First-principles data

formula; space group; method; remark; result
orthorhombic YInN₂; Pmmm; DFT (PBEsol); -; "Hill-averaged shear modulus G_H 98.76 GPa; E_VRH 248.6 GPa; frequency of the highest optical mode at Γ in the computed cell 564.3 1/cm; Poisson's ratio from the Hill-averaged bulk and shear moduli 0.259; longitudinal sound velocity v_l (polycrystalline) 6.511 km s⁻¹; polycrystalline transverse sound velocity 3.715 km s⁻¹"
Bi2STeCl2; P3m1; PET-OMat-S+D3(BJ) (machine-learned potential); -; "Hill-averaged shear modulus G_H 12.26 GPa; E_VRH 31.32 GPa; C11 56.50 GPa; C12 21.06 GPa; C13 13.49 GPa; C33 23.89 GPa"
PdSeI2; P-1; DFT (PBEsol); -; "Hill-averaged shear modulus G_H 9.50 GPa; E_VRH 24.69 GPa; Poisson's ratio from the Hill-averaged bulk and shear moduli 0.299; longitudinal sound velocity v_l (polycrystalline) 2.262 km s⁻¹; polycrystalline transverse sound velocity 1.212 km s⁻¹; Debye temperature from elastic constants 132.4 K"
orthorhombic TaPt₂; Pnma; SevenNet-0 (machine-learned potential); -; "Hill-averaged shear modulus G_H 30.83 GPa; E_VRH 88.56 GPa; Poisson's ratio from the Hill-averaged bulk and shear moduli 0.436; longitudinal sound velocity v_l (polycrystalline) 3.742 km s⁻¹; polycrystalline transverse sound velocity 1.260 km s⁻¹; Debye temperature from elastic constants 168.4 K"
tetragonal YAu₂Al₂; I4/mmm; MACE-MPA-0 (machine-learned potential); -; "Hill-averaged shear modulus G_H 22.70 GPa; E_VRH 63.15 GPa; C11 102.8 GPa; C12 85.17 GPa; C13 91.42 GPa; C33 151.1 GPa"
rhombohedral Ta₆Ru₇; R-3m; PET-MAD-S 1.6 (machine-learned potential); -; "Hill-averaged shear modulus G_H 83.28 GPa; E_VRH 225.4 GPa; C11 391.7 GPa; C12 178.1 GPa; C13 184.8 GPa; C33 424.3 GPa"
tetragonal Mo₂VO₆; P4₂/mnm; DFT (PBEsol); doubtful; "Hill-averaged shear modulus G_H 127.3 GPa; E_VRH 330.5 GPa; C11 382.2 GPa; C12 279.7 GPa; C13 184.7 GPa; C33 400.5 GPa"
monoclinic FeNb₂S₆; Cm; PET-OMat-S+D3(BJ) (machine-learned potential); -; "Hill-averaged shear modulus G_H 27.36 GPa; E_VRH 70.39 GPa; frequency of the highest optical mode at Γ in the computed cell 410.7 1/cm; Poisson's ratio from the Hill-averaged bulk and shear moduli 0.286"
orthorhombic ReMoAu₁₀; Imm2; PET-OMat-S (machine-learned potential); -; "Hill-averaged shear modulus G_H 41.02 GPa; E_VRH 113.0 GPa; frequency of the highest optical mode at Γ in the computed cell 161.8 1/cm; mixing energy relative to MoAu₅ and ReAu₅ in the P-62m structure -0.481 meV per atom; Poisson's ratio from the Hill-averaged bulk and shear moduli 0.378; longitudinal sound velocity v_l (polycrystalline) 3.414 km s⁻¹"
BaAuSbSe3; P21/m; PET-MAD-S 1.6 (machine-learned potential); -; "Hill-averaged shear modulus G_H 17.77 GPa; E_VRH 45.87 GPa; Poisson's ratio from the Hill-averaged bulk and shear moduli 0.290; longitudinal sound velocity v_l (polycrystalline) 2.970 km s⁻¹; polycrystalline transverse sound velocity 1.614 km s⁻¹; Debye temperature from elastic constants 176.3 K"
tetragonal Cd₂Zn₃S₄Se; I-4m2; MACE-MPA-0 (machine-learned potential); -; "Hill-averaged shear modulus G_H 23.69 GPa; E_VRH 62.57 GPa; C11 97.10 GPa; C12 27.67 GPa; C13 48.84 GPa; C33 79.06 GPa"
tetragonal GaAl₄N₅; I-4; DFT (PBEsol); -; "Hill-averaged shear modulus G_H 116.3 GPa; E_VRH 292.1 GPa; C11 323.7 GPa; C12 116.9 GPa; C13 156.4 GPa"
orthorhombic Hf₃Zr₃In₈; Amm2; PET-MAD-S 1.6 (machine-learned potential); -; "Hill-averaged shear modulus G_H 46.36 GPa; E_VRH 116.8 GPa; frequency of the highest optical mode at Γ in the computed cell 209.8 1/cm; mixing energy relative to Hf₃In₄ and Zr₃In₄ in the P4/mbm structure 0.533 meV per atom; Poisson's ratio from the Hill-averaged bulk and shear moduli 0.259; longitudinal sound velocity v_l (polycrystalline) 4.037 km s⁻¹"
tetragonal CaTiIr₂Ge; I-4m2; PET-OMAD-S (machine-learned potential); -; "Hill-averaged shear modulus G_H 33.95 GPa; E_VRH 94.12 GPa; C11 151.9 GPa; C12 118.2 GPa; C13 123.0 GPa; C33 240.4 GPa"
rhombohedral Na₂TaNbO₆; R3; MACE-MPA-0 (machine-learned potential); -; "Hill-averaged shear modulus G_H 57.57 GPa; E_VRH 147.2 GPa; frequency of the highest optical mode at Γ in the computed cell 905.9 1/cm; Poisson's ratio from the Hill-averaged bulk and shear moduli 0.278; longitudinal sound velocity v_l (polycrystalline) 5.802 km s⁻¹; polycrystalline transverse sound velocity 3.216 km s⁻¹"
tetragonal FeNi₅; P4/mmm; EAM (force field); -; "Hill-averaged shear modulus G_H 109.4 GPa; E_VRH 281.2 GPa; C11 376.1 GPa; C12 79.45 GPa; C13 189.4 GPa; C33 300.8 GPa"